Simulation summary

| crystal | space group | theory | result |
|---|---|---|---|
| Ni3VTe4 | #215 | r²SCAN | average Bader charge of Ni 0.03 e; average Bader charge of V 1.13 e; average Bader charge of Te -0.30 e |
| HfZrNiP | #11 | r²SCAN | average Bader charge of Hf 1.56 e; average Bader charge of Zr 1.47 e; average Bader charge of Ni -1.36 e; average Bader charge of P -1.66 e |
| Ta2VMn | #123 | r²SCAN | average Bader charge of Ta 0.22 e; average Bader charge of V 0.29 e; average Bader charge of Mn -0.74 e |
| ScZnInGa | #47 | r²SCAN | average Bader charge of Sc 1.41 e; average Bader charge of Zn -0.36 e; average Bader charge of In -0.38 e; average Bader charge of Ga -0.67 e |
| Ba6PtIn2 | P21/c | r²SCAN | average Bader charge of Ba 1.00 e; average Bader charge of Pt -1.69 e; average Bader charge of In -2.03 e |
| C38H38O4 | #2 | r2SCAN+rVV10 | average Bader charge of C 0.02 e; average Bader charge of H 0.10 e; average Bader charge of O -1.18 e |
| Zn(OH)F (zinc hydroxyfluoride) | #62 | r²SCAN | average Bader charge of Zn 1.45 e; average Bader charge of O -1.28 e; average Bader charge of H 0.61 e; average Bader charge of F -0.79 e |
| Lu5Co4Si14 | #14 | r²SCAN | average Bader charge of Lu 1.60 e; average Bader charge of Co -0.75 e; average Bader charge of Si -0.36 e |
| La2PdAu3Zn4 | #115 | r²SCAN | average Bader charge of La 1.65 e; average Bader charge of Pd -0.72 e; average Bader charge of Au -1.16 e; average Bader charge of Zn 0.22 e |
| Ti6ZnBi2 | #189 | r²SCAN | average Bader charge of Ti 0.92 e; average Bader charge of Zn -2.08 e; average Bader charge of Bi -1.72 e |
| MgIn2N2 | R-3m | r²SCAN | average Bader charge of Mg 1.73 e; average Bader charge of In 0.96 e; average Bader charge of N -1.83 e |
| La3RuAu | Pnma | r²SCAN | average Bader charge of La 1.15 e; average Bader charge of Ru -1.78 e; average Bader charge of Au -1.68 e |
| ordered Ba0.5Sr0.25Ca0.25 | #65 | r²SCAN | average Bader charge of Ba 0.36 e; average Bader charge of Sr -0.25 e; average Bader charge of Ca -0.47 e |
| SrP5 | #4 | r²SCAN | average Bader charge of Sr 1.49 e; average Bader charge of P -0.30 e |
| BaMgGa2 | P21/m | r²SCAN | average Bader charge of Ba 1.21 e; average Bader charge of Mg 1.44 e; average Bader charge of Ga -1.32 e |
| Sc8CP3Se3 | R-3m | r²SCAN | average Bader charge of Sc 1.61 e; average Bader charge of C -2.31 e; average Bader charge of P -2.02 e; average Bader charge of Se -1.52 e |